Relaxed structures from a DFT study of Sc at the Σ11 (332)[1-10] symmetric tilt grain boundary in bcc Mo

They can include metastable forms and reference structures, such as a clean host or a free molecule. Learned potentials proposed many of the starting structures, and made any amorphous part.

A periodic cell (Mo151Sc), relaxed in r2SCAN with the first 24 atoms held:
152
Lattice="8.9117 5.225 0 -8.9117 5.225 0 0 0 25.9668" pbc="T T T"
Mo 0 1.098 0.653
Mo -4.456 6.323 0.653
Mo 0 6.323 0.653
Mo 4.456 6.323 0.653
Mo -6.684 4.911 0.96
Mo -2.228 4.911 0.96
Mo 2.228 4.911 0.96
Mo 6.684 4.911 0.96
Mo -4.456 3.46 1.868
Mo 0 3.46 1.868
Mo 4.456 3.46 1.868
Mo 0 8.685 1.868
Mo 0 0.848 24.099
Mo -4.456 6.073 24.099
Mo 0 6.073 24.099
Mo 4.456 6.073 24.099
Mo -2.228 2.299 25.007
Mo 2.228 2.299 25.007
Mo -2.228 7.524 25.007
Mo 2.228 7.524 25.007
Mo -4.456 3.711 25.314
Mo 0 3.711 25.314
Mo 4.456 3.711 25.314
Mo 0 8.936 25.314
Mo 2.227 2.031 2.445
Mo -2.228 7.256 2.444
Mo -2.228 2.032 2.451
Mo 2.227 7.257 2.451
Mo 0.001 0.59 3.147
Mo -4.456 5.813 3.146
Mo -0.001 5.815 3.147
Mo 4.456 5.815 3.144
Mo -6.685 4.407 3.777
Mo -2.227 4.408 3.778
Mo 2.228 4.407 3.78
Mo 6.684 4.407 3.781
Mo -4.456 2.974 4.49
Mo 0 2.974 4.486
Mo 4.456 2.976 4.479
Mo -0.002 8.2 4.487
Mo -2.228 1.554 5.134
Mo 2.235 1.557 5.141
Mo -2.23 6.78 5.14
Mo 2.231 6.779 5.135
Mo 0.001 0.125 5.813
Mo -4.455 5.35 5.812
Mo 0.003 5.35 5.813
Mo 4.456 5.345 5.815
Mo -6.684 3.927 6.481
Mo -2.222 3.927 6.482
Mo 2.232 3.924 6.483
Mo 6.684 3.924 6.484
Mo 0.004 2.499 7.155
Mo -4.451 7.723 7.173
Mo 0.002 7.724 7.154
Mo 4.461 7.726 7.161
Mo -6.686 6.294 7.828
Mo -2.22 6.293 7.827
Mo 2.238 6.304 7.832
Mo 6.681 6.304 7.83
Mo -4.451 4.873 8.47
Mo 0.008 4.873 8.482
Mo 4.461 4.873 8.486
Mo 0.004 10.098 8.482
Mo -2.209 3.446 9.181
Mo 2.231 3.455 9.184
Mo -2.219 8.68 9.184
Mo 2.218 8.671 9.18
Mo -0.002 2.026 9.821
Mo -4.45 7.262 9.787
Mo 0.012 7.251 9.821
Mo 4.462 7.272 9.834
Mo -6.671 5.823 10.517
Mo -2.228 5.823 10.515
Mo 2.231 5.835 10.516
Mo 6.693 5.835 10.515
Mo -4.451 4.342 11.07
Mo 0.013 4.39 11.11
Mo 4.463 4.394 11.134
Mo 0 9.614 11.11
Mo -2.218 2.943 12.025
Mo 2.155 3.023 11.954
Mo -2.147 8.249 11.955
Mo 2.226 8.165 12.024
Mo 0.009 1.529 12.334
Mo 4.461 6.74 12.333
Mo -0.001 6.754 12.333
Sc -4.45 6.701 12.386
Mo -4.456 4.103 13.639
Mo -0.011 4.126 13.638
Mo 0.01 9.353 13.638
Mo 4.452 4.132 13.656
Mo 2.24 5.53 13.936
Mo 6.674 5.53 13.938
Mo -6.722 5.509 13.981
Mo -2.186 5.51 13.983
Mo -0.013 1.751 14.863
Mo 0.011 6.977 14.862
Mo 4.455 6.996 14.858
Mo -4.457 6.976 14.951
Mo 2.22 3.179 15.428
Mo -2.22 8.405 15.426
Mo -2.225 3.176 15.458
Mo 2.225 8.401 15.457
Mo -4.455 4.622 16.149
Mo 0.009 4.625 16.142
Mo 4.456 4.639 16.141
Mo -0.008 9.85 16.142
Mo -6.702 6.031 16.785
Mo -2.213 6.03 16.786
Mo 2.23 6.038 16.776
Mo 6.678 6.038 16.777
Mo 0.002 2.245 17.486
Mo -4.455 7.471 17.472
Mo -0.001 7.47 17.486
Mo 4.456 7.471 17.486
Mo -2.226 3.669 18.136
Mo 2.227 3.666 18.133
Mo -2.229 8.891 18.132
Mo 2.225 8.893 18.136
Mo -4.457 5.098 18.812
Mo 0.003 5.098 18.813
Mo 4.456 5.092 18.808
Mo -0.002 10.323 18.813
Mo -6.68 6.527 19.482
Mo -2.233 6.527 19.481
Mo 2.227 6.523 19.483
Mo 6.683 6.523 19.482
Mo -4.456 2.725 20.154
Mo 0 2.727 20.156
Mo 4.455 2.727 20.167
Mo -0.001 7.952 20.155
Mo -6.684 4.155 20.831
Mo -2.228 4.156 20.832
Mo 2.228 4.157 20.831
Mo 6.684 4.157 20.831
Mo -0.001 0.356 21.478
Mo -4.457 5.578 21.479
Mo -0.002 5.581 21.478
Mo 4.454 5.582 21.481
Mo -2.227 1.787 22.186
Mo 2.227 1.786 22.189
Mo -2.225 7.011 22.189
Mo 2.228 7.012 22.186
Mo -4.457 3.196 22.822
Mo 0 3.197 22.821
Mo 4.455 3.197 22.819
Mo -0.001 8.422 22.821
Mo -6.684 4.642 23.515
Mo -2.228 4.642 23.515
Mo 2.227 4.643 23.517
Mo 6.683 4.643 23.517

A slab (Mo151Sc), relaxed in r2SCAN with the first 24 atoms held:
152
Lattice="8.9117 5.225 0 -8.9117 5.225 0 0 0 37.54" pbc="T T F"
Mo -0.002 0.821 16.909
Mo -4.458 6.046 16.909
Mo -0.002 6.046 16.909
Mo 4.454 6.046 16.909
Mo -2.23 2.281 17.808
Mo 2.226 2.281 17.808
Mo -2.23 7.506 17.808
Mo 2.226 7.506 17.808
Mo -4.458 3.699 18.123
Mo -0.002 3.699 18.123
Mo 4.454 3.699 18.123
Mo -0.002 8.924 18.123
Mo -0.002 1.111 19.419
Mo -4.458 6.336 19.419
Mo -0.002 6.336 19.419
Mo 4.454 6.336 19.419
Mo -6.686 4.928 19.713
Mo -2.23 4.928 19.713
Mo 2.226 4.928 19.713
Mo 6.682 4.928 19.713
Mo -4.458 3.476 20.641
Mo -0.002 3.476 20.641
Mo 4.454 3.476 20.641
Mo -0.002 8.701 20.641
Mo -4.458 4.199 6.487
Mo -0.002 4.199 6.487
Mo 4.453 4.199 6.487
Mo -0.002 9.424 6.487
Mo -6.687 5.541 7.046
Mo -2.231 5.541 7.046
Mo 2.225 5.541 7.046
Mo 6.681 5.541 7.046
Mo -0.002 1.807 7.62
Mo -4.458 7.032 7.62
Mo -0.002 7.032 7.62
Mo 4.454 7.032 7.62
Mo -2.228 3.155 8.18
Mo 2.228 3.155 8.18
Mo -2.228 8.38 8.18
Mo 2.228 8.38 8.18
Mo -4.457 4.622 8.91
Mo -0.001 4.622 8.91
Mo 4.455 4.622 8.91
Mo -0.001 9.847 8.91
Mo -6.685 6.01 9.569
Mo -2.229 6.01 9.569
Mo 2.226 6.01 9.569
Mo 6.682 6.01 9.569
Mo 0 2.244 10.252
Mo -4.456 7.469 10.252
Mo 0 7.469 10.252
Mo 4.456 7.469 10.252
Mo -2.231 3.654 10.927
Mo 2.225 3.654 10.927
Mo -2.231 8.879 10.927
Mo 2.225 8.879 10.927
Mo -4.457 5.084 11.63
Mo -0.001 5.084 11.63
Mo 4.455 5.084 11.63
Mo -0.001 10.309 11.63
Mo -6.686 6.516 12.287
Mo -2.231 6.516 12.287
Mo 2.226 6.516 12.287
Mo 6.681 6.516 12.287
Mo -4.459 2.72 12.956
Mo -0.003 2.72 12.956
Mo 4.453 2.72 12.955
Mo -0.003 7.945 12.956
Mo -6.686 4.139 13.64
Mo -2.23 4.139 13.64
Mo 2.226 4.139 13.64
Mo 6.682 4.139 13.64
Mo -0.003 0.335 14.275
Mo -4.459 5.561 14.276
Mo -0.003 5.56 14.275
Mo 4.453 5.561 14.276
Mo -2.23 1.766 14.979
Mo 2.225 1.766 14.979
Mo -2.23 6.991 14.979
Mo 2.226 6.991 14.979
Mo -4.459 3.174 15.619
Mo -0.003 3.174 15.62
Mo 4.453 3.174 15.62
Mo -0.003 8.399 15.62
Mo -6.687 4.621 16.31
Mo -2.231 4.621 16.31
Mo 2.225 4.621 16.31
Mo 6.681 4.621 16.31
Mo -2.231 2.045 21.228
Mo 2.224 2.044 21.222
Mo -2.23 7.269 21.22
Mo 2.225 7.27 21.228
Mo 0 0.6 21.924
Mo -4.46 5.822 21.921
Mo -0.007 5.825 21.924
Mo 4.452 5.824 21.917
Mo -6.687 4.415 22.561
Mo -2.231 4.416 22.561
Mo 2.226 4.414 22.561
Mo 6.681 4.414 22.562
Mo -4.458 2.982 23.267
Mo -0.003 2.983 23.262
Mo 4.454 2.986 23.255
Mo -0.005 8.209 23.262
Mo -2.233 1.561 23.897
Mo 2.236 1.567 23.91
Mo -2.24 6.791 23.909
Mo 2.227 6.786 23.898
Mo -0.002 0.144 24.582
Mo -4.459 5.371 24.589
Mo -0.002 5.369 24.583
Mo 4.452 5.358 24.592
Mo -6.691 3.939 25.248
Mo -2.225 3.94 25.25
Mo 2.226 3.935 25.253
Mo 6.679 3.935 25.255
Mo -0.002 2.506 25.905
Mo -0.003 7.731 25.904
Mo 4.456 7.74 25.914
Mo -4.456 7.733 25.951
Mo -6.689 6.299 26.615
Mo -2.227 6.3 26.614
Mo 2.23 6.308 26.611
Mo 6.678 6.308 26.608
Mo -4.457 4.895 27.267
Mo 0.005 4.89 27.287
Mo 4.454 4.887 27.284
Mo -0.004 10.115 27.287
Mo -2.213 3.435 27.965
Mo 2.223 3.439 27.97
Mo -2.224 8.665 27.969
Mo 2.211 8.659 27.963
Mo -0.005 2.031 28.619
Mo -4.455 7.264 28.637
Mo 0.002 7.256 28.619
Mo 4.457 7.267 28.628
Mo -6.63 5.841 29.373
Mo -2.281 5.84 29.37
Mo 2.244 5.834 29.357
Mo 6.667 5.833 29.353
Mo -4.459 4.389 29.868
Mo 4.455 4.395 29.934
Mo 0.015 4.456 29.906
Mo -0.018 9.681 29.906
Mo -2.205 2.985 30.501
Mo 2.161 3.018 30.487
Mo -2.166 8.247 30.486
Mo 2.202 8.209 30.499
Mo -0.005 1.607 31.04
Mo -0.005 6.834 31.039
Mo 4.456 6.853 31.042
Sc -4.456 6.724 31.436

A slab (Mo151Sc), relaxed in r2SCAN with the first 24 atoms held:
152
Lattice="8.9117 5.225 0 -8.9117 5.225 0 0 0 37.54" pbc="T T F"
Mo -0.002 0.821 16.909
Mo -4.458 6.046 16.909
Mo -0.002 6.046 16.909
Mo 4.454 6.046 16.909
Mo -2.23 2.281 17.808
Mo 2.226 2.281 17.808
Mo -2.23 7.506 17.808
Mo 2.226 7.506 17.808
Mo -4.458 3.699 18.123
Mo -0.002 3.699 18.123
Mo 4.454 3.699 18.123
Mo -0.002 8.924 18.123
Mo -0.002 1.111 19.419
Mo -4.458 6.336 19.419
Mo -0.002 6.336 19.419
Mo 4.454 6.336 19.419
Mo -6.686 4.928 19.713
Mo -2.23 4.928 19.713
Mo 2.226 4.928 19.713
Mo 6.682 4.928 19.713
Mo -4.458 3.476 20.641
Mo -0.002 3.476 20.641
Mo 4.454 3.476 20.641
Mo -0.002 8.701 20.641
Mo -4.458 4.198 6.487
Mo -0.003 4.198 6.487
Mo 4.454 4.198 6.487
Mo -0.003 9.423 6.487
Mo -6.687 5.54 7.046
Mo -2.231 5.54 7.046
Mo 2.225 5.54 7.046
Mo 6.681 5.54 7.046
Mo -0.002 1.806 7.62
Mo -4.458 7.031 7.62
Mo -0.002 7.031 7.62
Mo 4.454 7.031 7.62
Mo -2.228 3.154 8.18
Mo 2.228 3.154 8.18
Mo -2.228 8.379 8.18
Mo 2.228 8.379 8.18
Mo -4.457 4.621 8.91
Mo -0.001 4.621 8.91
Mo 4.455 4.621 8.91
Mo -0.001 9.846 8.91
Mo -6.685 6.009 9.569
Mo -2.229 6.009 9.569
Mo 2.226 6.009 9.569
Mo 6.682 6.009 9.569
Mo -0.001 2.243 10.252
Mo -4.456 7.468 10.252
Mo 0 7.468 10.252
Mo 4.455 7.468 10.252
Mo -2.231 3.653 10.927
Mo 2.225 3.653 10.927
Mo -2.231 8.878 10.927
Mo 2.225 8.878 10.927
Mo -4.457 5.083 11.63
Mo -0.001 5.083 11.63
Mo 4.455 5.083 11.63
Mo -0.001 10.308 11.63
Mo -6.686 6.515 12.287
Mo -2.231 6.515 12.287
Mo 2.225 6.515 12.287
Mo 6.681 6.515 12.287
Mo -4.459 2.719 12.956
Mo -0.003 2.719 12.956
Mo 4.453 2.719 12.956
Mo -0.003 7.944 12.956
Mo -6.686 4.138 13.64
Mo -2.23 4.138 13.64
Mo 2.226 4.138 13.64
Mo 6.682 4.138 13.64
Mo -0.003 0.335 14.276
Mo -4.459 5.56 14.276
Mo -0.003 5.56 14.276
Mo 4.453 5.56 14.276
Mo -2.23 1.765 14.979
Mo 2.225 1.765 14.979
Mo -2.23 6.99 14.979
Mo 2.226 6.99 14.979
Mo -4.459 3.173 15.62
Mo -0.003 3.173 15.62
Mo 4.453 3.173 15.619
Mo -0.003 8.398 15.619
Mo -6.687 4.621 16.311
Mo -2.231 4.621 16.31
Mo 2.225 4.621 16.311
Mo 6.681 4.621 16.311
Mo -2.231 2.047 21.223
Mo 2.224 2.046 21.23
Mo -2.232 7.269 21.229
Mo 2.225 7.271 21.231
Mo -0.004 0.598 21.92
Mo -4.458 5.823 21.921
Mo -0.004 5.823 21.921
Mo 4.453 5.823 21.919
Mo -6.685 4.416 22.558
Mo -2.23 4.415 22.562
Mo 2.224 4.415 22.559
Mo 6.682 4.416 22.553
Mo -4.457 2.985 23.264
Mo -0.007 2.985 23.264
Mo 4.455 2.987 23.27
Mo -0.008 8.212 23.27
Mo -2.23 1.557 23.9
Mo 2.227 1.564 23.899
Mo -2.231 6.791 23.906
Mo 2.225 6.79 23.899
Mo -0.003 0.137 24.584
Mo -4.459 5.37 24.584
Mo -0.004 5.37 24.585
Mo 4.453 5.362 24.584
Mo -6.686 3.937 25.249
Mo 2.223 3.938 25.25
Mo -2.231 3.947 25.258
Mo 6.68 3.932 25.274
Mo -0.007 2.509 25.908
Mo -4.462 7.726 25.919
Mo 0.002 7.726 25.918
Mo 4.46 7.734 25.909
Mo -6.686 6.298 26.612
Mo -2.232 6.314 26.619
Mo 2.224 6.297 26.611
Mo 6.681 6.308 26.603
Mo -4.459 4.892 27.284
Mo -0.001 4.893 27.285
Mo 4.456 4.883 27.274
Mo -0.003 10.107 27.274
Mo 2.22 3.418 27.957
Mo -2.229 3.456 27.965
Mo 2.232 8.643 27.957
Mo -2.229 8.675 27.953
Mo -0.018 2.043 28.623
Mo 4.47 7.267 28.622
Mo -4.423 7.273 28.679
Mo -0.036 7.273 28.678
Mo -6.717 5.797 29.327
Mo 2.259 5.797 29.327
Mo 6.683 5.79 29.313
Mo -2.229 5.793 29.378
Mo -4.472 4.435 29.909
Mo 0.01 4.437 29.909
Mo 4.413 4.454 29.897
Mo 0.039 9.681 29.899
Mo -2.234 2.962 30.506
Mo 2.193 2.961 30.498
Mo 2.256 8.184 30.497
Sc -2.232 8.301 30.862
Mo -0.038 1.609 31.047
Mo 4.487 6.832 31.048
Mo -4.694 6.724 31.063
Mo 0.227 6.724 31.063
